Calculated properties

FeCo4Ge, (100) film, about 15 Å thick (on the ordered crystal's own axes); r²SCAN; total magnetic moment per atom: 1.56 μ_B/atom
HfWSi (hafnium tungsten silicide) (space group Pnma, No. 62), Ni substituting for Si (Ni_Si), 1 out of 8; PET-OMat-S (machine-learned potential); ΔE_sub: 1.52 eV
NbSn2S6 (niobium tin sulfide), nanosheet; SOGGA; DOS near E_F (about ±0.4 eV): 0.239 states/eV per atom
Au14AgAl (space group P4/mmm), neutral Au vacancy (site 3 of 5), 32-atom cell; r²SCAN; DOS near E_F (about ±0.4 eV): 0.279 states/eV per atom
Rb2NaRuF6 (rubidium sodium ruthenium fluoride) (space group Fm-3m, No. 225), neutral vacancy on the F sublattice (V_F), pure-element reservoirs, 30-atom supercell; LDA (remark: doubtful: it includes the strain energy of another functional's geometry); E_form: 5.62 eV
VIr2Te4Se2 (space group Cm); SevenNet-0 (machine-learned potential); cell volume per atom: 23.7 Å³/atom
ZnCrAlS4 (zinc chromium aluminum sulfide) (space group Imma, No. 74), neutral antisite Al on the Zn sublattice (Al_Zn), pure-element reservoirs, 28-atom supercell; GGA-PBEsol; E_form: -0.14 eV
AgCu2Al4 intermetallic (space group R-3m, No. 166), (0001) surface, t_film = 15.3 Å; SG4 (remark: doubtful); DOS near E_F (about ±0.2 eV): 0.318 states/eV per atom
CsAcSSe (space group R3m, No. 160), (11-20) surface, t_film = 4.5 Å; HSE; VBM depth below vacuum: 5.14 eV
ordered MgAs1.75P0.25 (space group P1, No. 1); MACE-MPA-0 (machine-learned potential); formation enthalpy: -0.29 eV per atom
VSnPtS6 (vanadium tin platinum sulfide) (space group Cm, No. 8); rVV10; total magnetic moment per atom: 0.12 μ_B/atom
germanium disulphide (space group Fdd2, No. 43), (010) surface, t_film = 15.0 Å; r²SCAN; average distance from each atom to its closest neighbor: 2.228 Å; distance between the top and bottom atomic planes of the slab: 13.65 Å; min. internuclear distance: 2.204 Å